First-principles data

When trigonal ZrNbCSn [P-3m1] is calculated with PET-MAD-S 1.6 (machine-learned potential), the bulk modulus K is 116 GPa.
We ran r2SCAN+D3(BJ) on trigonal TaWMo<sub>2</sub>S<sub>8</sub> [P3m1] (biaxially strained by +1.5% in the (0001) plane) and found that its N(E) within ~0.4 eV of E<sub>F</sub> is 0.179 states/eV per atom, its energy relative to the unstrained structure is 7.183 meV atom⁻¹ and its avg. in-plane stress (+ = tension) is 4.167 GPa.